Simulation summary

SrGeSe2 (Pmc21, #26) / HSE06+D3 / theoretical least direct gap: 1.10 eV / theoretical band gap with spin-orbit coupling: 1.04 eV / density: 5.39 g/cm³ / energy above competing phases: 33 meV/atom